Q: What does r²SCAN+rVV10 give for a surface Hf atom (bonded to 6 O and H, and to C of the adsorbate; 1.5 Å below the adsorbate-free surface's top heavy atom; one of 2 alike) beside intact adsorbed AlMe3 on hydroxyl-covered monoclinic HfO<sub>2</sub>(-111) with OH densities of 2.3 nm⁻² (terminal) and 2.3 nm⁻² (bridging) (adsorption density 0.76 nm⁻²)?
A: The smallest bonded Hf–O distance is 2.04 angstrom, the d<sub>max</sub>(Hf–O) is 2.21 angstrom, the hafnium–hydrogen bond length is 2.27 angstrom and the Hf–C(ads) bond length is 2.42 angstrom.